Relaxed structures from a DFT study of interstitial B in Bi3SbTe6 (R-3m)

They can include metastable forms and reference structures, such as a clean host or a free molecule. Learned potentials proposed many of the starting structures, and made any amorphous part.

A periodic cell (BBi18Sb6Te36, charge +3), relaxed in r2SCAN+rVV10 with forces of up to 0.11 eV/Å left:
61
Lattice="-4.3691 -2.5225 -10.4233 8.7383 5.045 -10.4233 0 -15.1351 0" pbc="T T T"
Sb 4.364 -7.599 -18.89
Bi 4.415 -0.051 -18.782
Te 4.371 -10.035 -17.114
Te 2.27 -6.355 -17.137
Te 4.402 -2.57 -17.06
Te 2.282 1.277 -16.842
Te 2.217 -8.805 -14.257
Te 6.557 -8.798 -14.25
Te 6.626 -1.31 -14.259
Te 4.405 2.505 -14.34
Te -0.027 -12.681 -14.216
Te 4.388 -5.155 -14.182
Te 0.029 -5.096 -14.2
Te 2.144 -1.311 -14.217
Bi 2.2 -11.36 -12.604
Sb 4.396 -7.561 -12.609
Sb 0.004 -0.034 -12.563
Bi 4.404 -0.042 -12.608
Bi 6.651 3.8 -12.583
Bi -2.178 -11.391 -12.438
Bi 0.047 -7.595 -12.436
Bi -2.132 -3.837 -12.44
Bi 2.19 -3.822 -12.441
Bi 6.588 -3.793 -12.436
Te -2.14 -13.904 -10.424
Te 4.391 -10.427 -10.371
Te 0.034 -10.135 -10.443
Te 2.206 -6.37 -10.43
Te 6.553 -6.382 -10.426
Te -2.213 -6.332 -10.426
Te 0.036 -2.531 -10.423
Te 4.384 -2.534 -10.444
Te 8.729 -2.536 -10.429
Te 2.461 1.38 -10.381
Te 6.313 1.385 -10.369
B 4.396 2.491 -9.813
Sb 0.007 -5.097 -8.464
Bi -0.032 -12.67 -8.386
Bi -2.166 -8.87 -8.403
Bi 2.188 -8.833 -8.4
Bi 6.565 -8.827 -8.359
Bi 4.379 -5.07 -8.404
Bi -2.19 -1.304 -8.375
Bi 2.157 -1.318 -8.387
Bi 6.587 -1.317 -8.399
Sb 4.376 2.487 -7.526
Te -2.227 -11.424 -6.707
Te 0.033 -7.537 -6.711
Te -2.097 -3.864 -6.69
Te 2.137 -3.841 -6.711
Te 4.38 -7.577 -6.635
Te -0.007 -0.046 -6.62
Te 2.122 -11.333 -6.466
Te 4.391 -0.122 -6.466
Te 0.005 -10.096 -3.776
Te 2.136 -6.299 -3.754
Te 0.061 -2.594 -3.825
Te 2.277 1.272 -3.737
Sb 0.054 -5.085 -2.185
Bi 0.017 -12.599 -2.02
Te 0.006 -0.038 -0.028

A periodic cell (BBi18Sb6Te36, charge +3), relaxed in HSE06 with forces of up to 0.10 eV/Å left:
61
Lattice="-4.3691 -2.5225 -10.4233 8.7383 5.045 -10.4233 0 -15.1351 0" pbc="T T T"
Sb 4.335 -7.558 -18.886
Bi 4.295 -0.002 -18.815
Te 2.105 -13.892 -17.162
Te 4.363 -9.992 -17.165
Te 2.229 -6.33 -17.139
Te 4.315 -2.512 -17.075
Te -0.003 -5.008 -14.314
Te 4.351 -12.565 -14.17
Te 2.226 -8.806 -14.225
Te 4.396 -5.058 -14.224
Te 2.154 -1.169 -14.224
Te -0.018 -12.668 -14.145
Te 6.462 -8.754 -14.147
Te 6.626 -1.179 -14.129
Sb -0.001 -15.072 -12.607
Bi -0.001 -7.544 -12.601
Sb 4.389 -7.541 -12.607
Bi -2.198 -3.735 -12.604
Bi 2.241 -3.709 -12.581
Bi -2.218 -11.322 -12.432
Bi 2.195 -11.296 -12.432
Bi 6.528 -11.332 -12.433
Bi 6.577 -3.778 -12.436
Bi 4.35 0.075 -12.434
Te 4.337 -2.501 -10.455
Te -2.205 -13.875 -10.428
Te 2.153 -13.885 -10.425
Te -0.02 -10.038 -10.442
Te 4.325 -10.046 -10.43
Te 6.493 -6.264 -10.423
Te -1.935 -6.121 -10.377
Te 1.895 -6.113 -10.368
Te -0.015 -2.8 -10.367
Te 6.561 1.298 -10.423
B -0.015 -5.004 -9.808
Sb 4.326 -12.585 -8.464
Bi -2.22 -16.332 -8.405
Bi -0.03 -12.579 -8.411
Bi -2.259 -8.833 -8.39
Bi 2.188 -8.832 -8.407
Bi 6.533 -8.81 -8.412
Bi 4.383 -5.04 -8.366
Bi 2.162 -1.19 -8.367
Bi 6.511 -1.246 -8.386
Sb -0.027 -5.023 -7.536
Te -0.025 -15.082 -6.669
Te -2.273 -11.351 -6.736
Te 2.228 -11.344 -6.741
Te 4.366 -7.553 -6.669
Te 4.338 0.113 -6.718
Te -0.013 -7.612 -6.485
Te -2.262 -3.715 -6.489
Te 2.226 -3.72 -6.447
Te 2.189 -13.783 -3.805
Te 2.106 -6.289 -3.772
Te -0.059 -2.54 -3.77
Te -0.006 -10.07 -3.746
Sb -0.02 -5.021 -2.139
Bi 0.016 -12.57 -2.009
Te 0 -15.116 -0.019
Te -0.001 -7.518 0

A periodic cell (BBi18Sb6Te36, charge +2, net moment 1 μB), relaxed in HSE06:
61
Lattice="-4.3691 -2.5225 -10.4233 8.7383 5.045 -10.4233 0 -15.1351 0" pbc="T T T"
Sb 4.336 -7.593 -18.922
Bi 4.389 -0.016 -18.824
Te 4.351 -10.009 -17.179
Te 2.231 -6.375 -17.198
Te 4.354 -2.552 -17.124
Te 2.393 1.371 -16.955
Te 4.393 2.526 -14.28
Te -0.047 -12.683 -14.225
Te 2.193 -8.814 -14.235
Te 6.515 -8.802 -14.226
Te 4.347 -5.164 -14.165
Te -0.012 -5.109 -14.198
Te 2.107 -1.282 -14.226
Te 6.578 -1.28 -14.234
Bi 2.175 -11.362 -12.592
Sb 4.363 -7.565 -12.614
Sb -0.03 -0.028 -12.621
Bi 4.363 -0.02 -12.59
Bi 6.595 3.796 -12.565
Bi -2.226 -11.386 -12.463
Bi -2.155 -3.832 -12.467
Bi 2.144 -3.819 -12.463
Bi 0.008 -7.579 -12.445
Bi 6.557 -3.788 -12.445
Te -2.188 -13.897 -10.47
Te -0.013 -10.142 -10.466
Te -2.23 -6.332 -10.48
Te 2.171 -6.346 -10.478
Te 6.518 -6.348 -10.478
Te -0.015 -2.527 -10.47
Te 4.327 -2.522 -10.47
Te 8.706 -2.528 -10.478
Te 4.351 -10.445 -10.332
Te 2.441 1.401 -10.338
Te 6.246 1.406 -10.332
B 4.343 2.496 -9.668
Sb -0.03 -5.078 -8.502
Bi -0.074 -12.647 -8.399
Bi -2.224 -8.854 -8.441
Bi 2.129 -8.831 -8.422
Bi 6.56 -8.82 -8.402
Bi 4.336 -5.082 -8.439
Bi -2.21 -1.284 -8.423
Bi 2.129 -1.322 -8.406
Bi 6.531 -1.324 -8.422
Sb 4.341 2.497 -7.38
Te -2.289 -11.408 -6.77
Te -0.026 -7.508 -6.779
Te -2.113 -3.853 -6.757
Te 2.088 -3.859 -6.771
Te 4.349 -7.582 -6.697
Te -0.035 -0.034 -6.662
Te 1.943 -11.254 -6.537
Te 4.34 -0.27 -6.54
Te -0.055 -10.086 -3.771
Te 0.011 -2.587 -3.806
Te 2.249 1.288 -3.763
Te 2.08 -6.284 -3.74
Sb 0.008 -5.068 -2.192
Bi -0.016 -12.579 -2.04
Te -0.007 -0.014 -0.04

A periodic cell (BBi18Sb6Te36, charge +1), relaxed in HSE06:
61
Lattice="-4.3691 -2.5225 -10.4233 8.7383 5.045 -10.4233 0 -15.1351 0" pbc="T T T"
Sb 4.355 -7.576 -18.906
Bi 4.309 0.002 -18.815
Te 2.063 -13.9 -17.187
Te 4.326 -9.989 -17.179
Te 2.292 -6.345 -17.185
Te 4.365 -2.517 -17.057
Te -0.021 -12.715 -14.152
Te 4.307 -12.562 -14.194
Te 2.202 -8.794 -14.205
Te 6.447 -8.784 -14.152
Te 4.367 -5.08 -14.194
Te 0.05 -5.009 -14.211
Te 2.149 -1.232 -14.193
Te 6.624 -1.211 -14.179
Sb 0.006 -15.106 -12.586
Sb 4.388 -7.566 -12.586
Bi -2.218 -11.366 -12.451
Bi 0.001 -7.547 -12.523
Bi -2.174 -3.78 -12.522
Bi 2.216 -3.757 -12.493
Bi 6.605 -3.82 -12.465
Bi 4.356 0.076 -12.464
Bi 6.516 -11.359 -12.449
Bi 2.197 -11.329 -12.434
Te -2.177 -13.877 -10.491
Te 2.158 -13.861 -10.501
Te -0.054 -10.072 -10.453
Te 4.361 -10.07 -10.49
Te 6.542 -6.324 -10.5
Te 4.408 -2.492 -10.452
Te 6.545 1.255 -10.478
Te 8.719 5.002 -10.453
Te -1.884 -6.126 -10.215
Te 1.86 -6.122 -10.217
Te -0.01 -2.882 -10.217
B -0.013 -5.043 -9.411
Sb 4.347 -12.606 -8.482
Bi -2.254 -16.382 -8.406
Bi -0.02 -12.649 -8.423
Bi -2.22 -8.872 -8.392
Bi 2.155 -8.884 -8.405
Bi 6.504 -8.818 -8.422
Bi 4.415 -5.014 -8.423
Bi 2.228 -1.223 -8.424
Bi 6.569 -1.244 -8.409
Sb 0.003 -5.037 -7.084
Te -2.274 -11.431 -6.766
Te 2.241 -11.426 -6.754
Te 4.382 0.128 -6.763
Te 4.344 -7.556 -6.695
Te -0.01 -0.013 -6.698
Te -0.026 -7.958 -6.569
Te -2.537 -3.601 -6.57
Te 2.552 -3.562 -6.61
Te 0.004 -10.159 -3.768
Te 2.125 -6.284 -3.772
Te -0.02 -2.574 -3.77
Te 2.218 1.274 -3.78
Sb -0.032 -5.057 -2.18
Bi 0.019 -12.601 -2.009
Te -0.016 -7.56 -0.057

A periodic cell (BBi18Sb6Te36, net moment 1 μB), relaxed in HSE06:
61
Lattice="-4.3691 -2.5225 -10.4233 8.7383 5.045 -10.4233 0 -15.1351 0" pbc="T T T"
Sb 4.397 -7.582 -18.898
Bi 4.288 -0.025 -18.924
Te 1.881 -13.873 -17.296
Te 4.4 -10.013 -17.126
Te 2.269 -6.447 -17.114
Te 4.342 -2.519 -17.066
Te -0.009 -12.65 -14.165
Te 2.277 -8.815 -14.188
Te 6.508 -8.734 -14.242
Te 4.372 -5.115 -14.162
Te 2.098 -1.291 -14.222
Te 6.629 -1.26 -14.227
Te 4.375 2.512 -14.234
Te 0.015 -5.13 -14.138
Sb -0.001 -15.113 -12.554
Sb 4.4 -7.51 -12.623
Bi 4.389 -0.026 -12.6
Bi 0.039 -7.636 -12.476
Bi -2.14 -3.76 -12.451
Bi 6.645 3.724 -12.512
Bi 2.197 -11.443 -12.435
Bi -2.189 -11.327 -12.448
Bi 2.175 -3.778 -12.396
Bi 6.588 -3.74 -12.414
Te 6.743 1.233 -10.738
Te 2.039 1.138 -10.64
Te -2.218 -6.333 -10.452
Te -2.169 -13.885 -10.436
Te 0.005 -10.132 -10.378
Te 2.171 -6.312 -10.423
Te 6.577 -6.281 -10.427
Te 0.026 -2.52 -10.419
Te 4.362 -2.519 -10.416
Te 8.687 -2.487 -10.398
Te 4.378 -10.479 -10.065
Sb 4.416 1.184 -8.646
Bi 0.038 -12.647 -8.459
Sb -0.067 -5.09 -8.457
Bi -2.218 -8.851 -8.372
Bi 2.176 -8.776 -8.386
Bi 6.553 -8.739 -8.394
Bi 4.376 -5.087 -8.435
Bi -2.191 -1.274 -8.387
Bi 2.167 -1.382 -8.154
Bi 6.465 -1.34 -8.172
B 4.377 -11.754 -8.126
Te 2.506 -11.392 -6.87
Te -2.204 -3.861 -6.762
Te -2.185 -11.412 -6.73
Te -0.025 -7.506 -6.697
Te 2.075 -3.954 -6.676
Te 4.377 -7.551 -6.636
Te -0.04 -0.022 -6.609
Te 4.271 -0.302 -6.153
Te 0.013 -10.045 -3.77
Te 2.263 -6.358 -3.829
Te 0.048 -2.574 -3.811
Te 2.128 1.213 -3.848
Bi 0.013 -12.586 -2.122
Sb 0.064 -5.005 -2.148
Te -0.005 -0.002 -0.028

A periodic cell (BBi18Sb6Te36, charge -1), relaxed in HSE06:
61
Lattice="-4.3691 -2.5225 -10.4233 8.7383 5.045 -10.4233 0 -15.1351 0" pbc="T T T"
Sb 4.353 -7.569 -18.884
Bi 4.307 -0.001 -18.933
Te 1.924 -13.857 -17.249
Te 2.258 -6.314 -17.217
Te 4.379 -10.006 -17.114
Te 4.354 -2.496 -17.108
Te 4.384 2.509 -14.258
Te 0.003 -12.636 -14.226
Te 2.279 -8.776 -14.216
Te 6.495 -8.749 -14.218
Te 4.36 -5.125 -14.159
Te 2.1 -1.3 -14.226
Te 6.62 -1.276 -14.243
Te -0.024 -5.165 -14.083
Sb 0.011 -15.071 -12.564
Sb 4.365 -7.513 -12.619
Bi 4.382 -0.032 -12.603
Bi 2.185 -11.474 -12.476
Bi -2.196 -11.32 -12.476
Bi 0.029 -7.674 -12.467
Bi 6.637 3.739 -12.529
Bi 2.15 -3.778 -12.386
Bi -2.15 -3.731 -12.415
Bi 6.573 -3.742 -12.415
Te 2.018 1.143 -10.748
Te 6.749 1.201 -10.748
Te -2.23 -6.347 -10.46
Te -2.157 -13.888 -10.44
Te 0.02 -10.155 -10.376
Te 8.711 -10.078 -10.446
Te 2.163 -6.325 -10.425
Te 6.565 -6.278 -10.416
Te 0.024 -2.504 -10.425
Te 4.351 -2.507 -10.434
Te 4.388 -10.585 -10.008
Bi 0.045 -12.668 -8.473
Sb -0.042 -5.07 -8.468
Bi -2.196 -16.385 -8.396
Bi -2.189 -8.847 -8.381
Bi 2.206 -8.811 -8.381
Bi 6.533 -8.741 -8.377
Bi 4.4 -5.061 -8.441
Bi 6.546 -1.145 -8.41
Sb 4.405 1.076 -8.445
B 4.421 -11.823 -8.045
Bi 2.242 -1.282 -7.985
Te 2.518 -11.417 -6.83
Te -2.196 -3.851 -6.776
Te -2.17 -11.423 -6.749
Te -0.01 -7.519 -6.714
Te 2.063 -3.996 -6.672
Te -0.093 -15.13 -6.58
Te 4.378 -7.535 -6.629
Te 4.222 -0.351 -5.971
Te 2.295 -6.386 -3.863
Te 2.059 1.185 -3.864
Te 0.014 -10.051 -3.793
Te 0.032 -2.578 -3.803
Bi 0.026 -12.579 -2.13
Sb 0.045 -5.017 -2.145
Te 0.002 -7.556 -0.045

A periodic cell (BBi18Sb6Te36, net moment 1 μB), relaxed in HSE06:
61
Lattice="-4.3691 -2.5225 -10.4233 8.7383 5.045 -10.4233 0 -15.1351 0" pbc="T T T"
Sb 4.342 -7.54 -18.907
Bi 4.453 -0.002 -18.715
Te 4.338 -9.982 -17.152
Te 2.246 -6.359 -17.16
Te 4.395 -2.564 -17.007
Te 2.284 1.295 -16.916
Te 4.396 -12.565 -14.259
Te 2.252 -8.795 -14.15
Te 6.501 -8.695 -14.224
Te 2.103 -1.22 -14.181
Te 6.59 -1.232 -14.199
Te -0.028 -12.668 -14.146
Te -0.005 -5.092 -14.123
Te 4.36 -5.14 -14.081
Sb -0.038 -15.127 -12.564
Bi 2.218 -11.349 -12.511
Bi -0.02 -7.601 -12.451
Sb 4.387 -7.571 -12.516
Bi 4.475 0.05 -12.499
Bi 6.62 3.751 -12.536
Bi -2.203 -11.305 -12.441
Bi -2.153 -3.797 -12.375
Bi 6.557 -3.799 -12.385
Bi 2.169 -3.744 -12.414
Te 6.764 1.247 -10.774
Te -2.218 -13.886 -10.433
Te -0.007 -10.109 -10.41
Te -2.217 -6.301 -10.439
Te 2.186 -6.283 -10.444
Te 6.548 -6.306 -10.423
Te 0.01 -2.508 -10.396
Te 4.37 -2.456 -10.412
Te 8.684 -2.436 -10.416
Te 8.72 5.02 -10.403
Te 2.398 -13.681 -10.171
Te 4.312 -10.441 -10.171
B 3.497 -12.148 -8.856
Sb -0.004 -5.055 -8.473
Bi -2.244 -16.386 -8.412
Bi -0.157 -12.628 -8.403
Bi -2.206 -8.843 -8.395
Bi 2.142 -8.719 -8.418
Bi 4.318 -5.032 -8.437
Bi 6.508 -8.804 -8.348
Bi 2.137 -1.238 -8.27
Bi 6.506 -1.28 -8.246
Sb 5.269 1.859 -8.012
Te 2.327 -11.439 -7.054
Te -2.297 -11.363 -6.697
Te -0.013 -7.479 -6.701
Te 4.358 -7.535 -6.665
Te 2.09 -3.856 -6.71
Te -2.081 -3.82 -6.701
Te -0.077 -15.127 -6.621
Te 4.243 -0.264 -6.305
Te 2.271 -6.362 -3.823
Te 0.061 -2.514 -3.792
Te 2.249 -13.805 -3.711
Te -0.011 -10.066 -3.741
Sb -0.007 -5.018 -2.179
Bi -0.047 -12.564 -2.042

A periodic cell (BBi18Sb6Te36, charge +3), relaxed in DD-RSH-CAM:
61
Lattice="-4.3691 -2.5225 -10.4233 8.7383 5.045 -10.4233 0 -15.1351 0" pbc="T T T"
Sb 4.337 -7.557 -18.882
Bi 4.301 -0.001 -18.805
Te 2.107 -13.889 -17.135
Te 4.363 -9.992 -17.14
Te 2.229 -6.33 -17.113
Te 4.317 -2.511 -17.042
Te 2.22 -8.808 -14.255
Te 4.395 -5.054 -14.25
Te 0 -5.007 -14.346
Te 2.157 -1.171 -14.25
Te -0.018 -12.662 -14.171
Te 4.349 -12.564 -14.204
Te 6.468 -8.757 -14.174
Te 6.615 -1.185 -14.156
Sb -0.003 -15.071 -12.613
Bi 0 -7.543 -12.607
Sb 4.388 -7.543 -12.613
Bi -2.197 -3.734 -12.611
Bi 2.241 -3.708 -12.588
Bi -2.219 -11.325 -12.441
Bi 2.193 -11.297 -12.44
Bi 6.525 -11.331 -12.442
Bi 6.579 -3.777 -12.445
Bi 4.352 0.077 -12.443
Te 4.338 -2.5 -10.455
Te -2.203 -13.874 -10.428
Te 2.15 -13.886 -10.426
Te -0.021 -10.038 -10.443
Te 4.326 -10.045 -10.431
Te 6.492 -6.267 -10.425
Te -1.94 -6.124 -10.378
Te 1.9 -6.116 -10.37
Te -0.015 -2.795 -10.369
Te 8.737 -2.471 -10.424
Te 6.562 1.296 -10.423
B -0.014 -5.004 -9.814
Sb 4.327 -12.584 -8.461
Bi -2.216 -16.335 -8.395
Bi -0.029 -12.582 -8.402
Bi -2.256 -8.828 -8.38
Bi 2.187 -8.826 -8.397
Bi 6.53 -8.809 -8.403
Bi 4.377 -5.039 -8.356
Bi 2.16 -1.196 -8.357
Bi 6.514 -1.244 -8.376
Sb -0.028 -5.023 -7.531
Te -2.27 -11.35 -6.71
Te 2.228 -11.344 -6.716
Te 4.338 0.113 -6.692
Te -0.024 -15.083 -6.635
Te 4.366 -7.551 -6.634
Te -0.013 -7.624 -6.455
Te -2.273 -3.708 -6.458
Te 2.236 -3.715 -6.416
Te 2.183 -13.786 -3.834
Te -0.006 -10.072 -3.78
Te 2.111 -6.291 -3.796
Te -0.06 -2.535 -3.794
Sb -0.022 -5.022 -2.145
Bi 0.015 -12.571 -2.017
Te 0 -15.116 -0.02

A periodic cell (BBi18Sb6Te36, charge +2, net moment 1 μB), relaxed in DD-RSH-CAM:
61
Lattice="-4.3691 -2.5225 -10.4233 8.7383 5.045 -10.4233 0 -15.1351 0" pbc="T T T"
Sb 4.338 -7.591 -18.92
Bi 4.385 -0.018 -18.815
Te 4.351 -10.009 -17.153
Te 2.23 -6.375 -17.173
Te 4.356 -2.551 -17.088
Te 2.393 1.371 -16.922
Te 2.188 -8.817 -14.264
Te 6.518 -8.804 -14.251
Te 2.111 -1.284 -14.251
Te 6.572 -1.283 -14.263
Te 4.394 2.527 -14.312
Te -0.046 -12.679 -14.25
Te 4.347 -5.158 -14.191
Te -0.012 -5.113 -14.231
Bi 2.175 -11.362 -12.599
Sb 4.361 -7.566 -12.619
Sb -0.032 -0.029 -12.626
Bi 4.362 -0.02 -12.598
Bi 6.596 3.797 -12.573
Bi -2.228 -11.385 -12.473
Bi 0.007 -7.581 -12.453
Bi -2.153 -3.831 -12.476
Bi 2.143 -3.82 -12.473
Bi 6.554 -3.788 -12.453
Te -2.185 -13.898 -10.468
Te -0.013 -10.143 -10.466
Te -2.233 -6.334 -10.479
Te 2.173 -6.348 -10.478
Te 6.516 -6.349 -10.477
Te -0.014 -2.524 -10.469
Te 4.327 -2.522 -10.47
Te 8.706 -2.526 -10.478
Te 4.352 -10.438 -10.337
Te 2.435 1.398 -10.342
Te 6.252 1.404 -10.337
B 4.343 2.497 -9.681
Sb -0.028 -5.078 -8.499
Bi -0.069 -12.648 -8.39
Bi -2.225 -8.852 -8.432
Bi 2.135 -8.833 -8.412
Bi 6.556 -8.822 -8.392
Bi 4.336 -5.084 -8.431
Bi -2.208 -1.283 -8.413
Bi 2.13 -1.319 -8.396
Bi 6.532 -1.319 -8.412
Sb 4.34 2.496 -7.386
Te -0.026 -7.509 -6.753
Te -2.287 -11.405 -6.742
Te 4.35 -7.58 -6.661
Te -2.112 -3.853 -6.731
Te 2.091 -3.859 -6.743
Te -0.034 -0.033 -6.629
Te 1.944 -11.256 -6.507
Te 4.338 -0.271 -6.506
Te -0.061 -10.083 -3.8
Te 2.085 -6.286 -3.766
Te 0.012 -2.583 -3.831
Te 2.239 1.283 -3.79
Sb 0.006 -5.069 -2.197
Bi -0.014 -12.578 -2.049
Te -0.007 -0.014 -0.039

A periodic cell (BBi18Sb6Te36, charge +1), relaxed in DD-RSH-CAM:
61
Lattice="-4.3691 -2.5225 -10.4233 8.7383 5.045 -10.4233 0 -15.1351 0" pbc="T T T"
Sb 4.358 -7.576 -18.904
Bi 4.31 -0.002 -18.808
Te 2.065 -13.899 -17.159
Te 4.326 -9.99 -17.152
Te 2.293 -6.346 -17.158
Te 4.366 -2.517 -17.023
Te -0.021 -12.709 -14.178
Te 4.297 -12.557 -14.217
Te 2.197 -8.797 -14.234
Te 6.453 -8.787 -14.177
Te 4.367 -5.076 -14.22
Te 0.058 -5.004 -14.235
Te 2.153 -1.233 -14.219
Te 6.613 -1.217 -14.204
Sb 0.004 -15.108 -12.591
Sb 4.386 -7.567 -12.591
Bi -2.218 -11.367 -12.462
Bi 6.516 -11.359 -12.461
Bi 0 -7.547 -12.531
Bi -2.174 -3.782 -12.531
Bi 2.217 -3.755 -12.498
Bi 6.606 -3.819 -12.475
Bi 4.358 0.076 -12.474
Bi 2.191 -11.327 -12.44
Te -2.175 -13.88 -10.49
Te 2.156 -13.863 -10.499
Te -0.054 -10.071 -10.452
Te 4.36 -10.068 -10.489
Te 6.539 -6.325 -10.499
Te 4.407 -2.493 -10.45
Te 6.548 1.256 -10.476
Te 8.72 5.002 -10.452
Te -1.888 -6.129 -10.218
Te 1.867 -6.126 -10.222
Te -0.009 -2.874 -10.221
B -0.011 -5.042 -9.422
Sb 4.349 -12.604 -8.48
Bi -2.248 -16.381 -8.398
Bi -0.02 -12.65 -8.414
Bi -2.223 -8.869 -8.385
Bi 2.159 -8.88 -8.397
Bi 6.502 -8.817 -8.413
Bi 4.415 -5.018 -8.416
Bi 2.224 -1.221 -8.417
Bi 6.57 -1.244 -8.399
Sb 0.005 -5.037 -7.087
Te -2.271 -11.431 -6.739
Te 2.24 -11.426 -6.727
Te 4.347 -7.554 -6.657
Te -0.007 -0.011 -6.66
Te 4.382 0.129 -6.736
Te 2.547 -3.565 -6.59
Te -0.029 -7.95 -6.546
Te -2.531 -3.607 -6.547
Te 0.004 -10.171 -3.792
Te 2.125 -6.286 -3.798
Te -0.022 -2.573 -3.795
Te 2.212 1.272 -3.81
Sb -0.035 -5.059 -2.184
Bi 0.018 -12.606 -2.016
Te -0.014 -7.557 -0.055

A periodic cell (BBi18Sb6Te36, net moment 1 μB), relaxed in DD-RSH-CAM:
61
Lattice="-4.3691 -2.5225 -10.4233 8.7383 5.045 -10.4233 0 -15.1351 0" pbc="T T T"
Sb 4.395 -7.58 -18.886
Bi 4.287 -0.033 -18.909
Te 1.879 -13.884 -17.283
Te 4.401 -10.018 -17.093
Te 2.256 -6.439 -17.091
Te 4.345 -2.516 -17.031
Te 6.514 -8.745 -14.264
Te 6.627 -1.27 -14.256
Te 4.377 2.521 -14.27
Te -0.011 -12.647 -14.18
Te 2.272 -8.82 -14.224
Te 0.016 -5.133 -14.172
Te 4.373 -5.106 -14.185
Te 2.1 -1.304 -14.248
Sb -0.013 -15.128 -12.563
Sb 4.396 -7.51 -12.62
Bi 4.392 -0.016 -12.611
Bi -2.198 -11.336 -12.457
Bi 0.043 -7.631 -12.483
Bi -2.135 -3.775 -12.456
Bi 6.633 3.73 -12.522
Bi 2.206 -11.433 -12.447
Bi 2.17 -3.787 -12.412
Bi 6.593 -3.746 -12.433
Te 6.737 1.231 -10.724
Te 2.051 1.145 -10.633
Te -2.214 -6.335 -10.45
Te -2.17 -13.887 -10.436
Te 0.003 -10.131 -10.382
Te 2.176 -6.316 -10.428
Te 6.573 -6.286 -10.433
Te 0.027 -2.521 -10.416
Te 4.365 -2.525 -10.421
Te 8.688 -2.491 -10.4
Te 4.376 -10.456 -10.068
Sb 4.41 1.187 -8.659
Bi 0.039 -12.653 -8.441
Bi -2.224 -8.851 -8.363
Bi 2.175 -8.768 -8.379
Bi 6.55 -8.729 -8.384
Sb -0.062 -5.088 -8.45
Bi 4.372 -5.093 -8.42
Bi -2.185 -1.276 -8.374
Bi 2.167 -1.374 -8.155
Bi 6.476 -1.333 -8.182
B 4.375 -11.746 -8.129
Te 2.506 -11.399 -6.855
Te -2.182 -11.414 -6.699
Te -0.029 -7.51 -6.668
Te -2.207 -3.865 -6.736
Te 4.368 -7.55 -6.59
Te 2.085 -3.949 -6.645
Te -0.036 -0.02 -6.565
Te 4.271 -0.278 -6.128
Te 2.264 -6.357 -3.856
Te 2.135 1.209 -3.864
Te 0.01 -10.045 -3.81
Te 0.05 -2.566 -3.834
Sb 0.071 -5.015 -2.157
Bi 0.011 -12.575 -2.123
Te -0.006 -0.002 -0.026

A periodic cell (BBi18Sb6Te36, charge -1), relaxed in DD-RSH-CAM:
61
Lattice="-4.3691 -2.5225 -10.4233 8.7383 5.045 -10.4233 0 -15.1351 0" pbc="T T T"
Sb 4.36 -7.569 -18.875
Bi 4.299 -0.015 -18.918
Te 1.919 -13.866 -17.238
Te 2.244 -6.311 -17.19
Te 4.381 -10.011 -17.08
Te 4.354 -2.504 -17.071
Te 2.099 -1.313 -14.252
Te 6.623 -1.284 -14.272
Te 4.387 2.522 -14.293
Te -0.001 -12.635 -14.243
Te 2.277 -8.791 -14.243
Te 6.505 -8.765 -14.232
Te 4.362 -5.115 -14.179
Te -0.021 -5.162 -14.122
Sb 0 -15.084 -12.572
Sb 4.365 -7.511 -12.609
Bi 4.386 -0.019 -12.614
Bi 2.193 -11.466 -12.485
Bi -2.2 -11.332 -12.483
Bi 0.03 -7.667 -12.476
Bi 6.629 3.734 -12.53
Bi 2.147 -3.787 -12.402
Bi 6.58 -3.751 -12.437
Bi -2.149 -3.75 -12.42
Te 2.036 1.147 -10.734
Te 6.74 1.195 -10.728
Te -2.223 -6.347 -10.457
Te -2.161 -13.886 -10.436
Te 0.02 -10.154 -10.377
Te 8.712 -10.075 -10.439
Te 2.168 -6.329 -10.432
Te 6.561 -6.284 -10.425
Te 0.024 -2.504 -10.42
Te 4.354 -2.515 -10.438
Te 4.387 -10.552 -10.014
Bi 0.055 -12.679 -8.456
Sb -0.048 -5.07 -8.463
Sb 4.392 1.09 -8.477
Bi -2.191 -16.384 -8.381
Bi -2.195 -8.844 -8.373
Bi 2.203 -8.797 -8.373
Bi 6.531 -8.726 -8.364
Bi 4.392 -5.07 -8.424
Bi 6.548 -1.167 -8.398
B 4.416 -11.806 -8.054
Bi 2.232 -1.279 -8.01
Te 2.518 -11.418 -6.815
Te -2.2 -3.851 -6.751
Te -2.166 -11.419 -6.725
Te -0.017 -7.524 -6.683
Te 4.363 -7.536 -6.578
Te 2.068 -3.981 -6.644
Te -0.083 -15.136 -6.536
Te 4.228 -0.314 -5.963
Te 2.289 -6.385 -3.892
Te 2.079 1.177 -3.879
Te 0.016 -10.047 -3.837
Te 0.039 -2.571 -3.831
Sb 0.052 -5.024 -2.158
Bi 0.024 -12.566 -2.132
Te -0.001 -7.559 -0.043
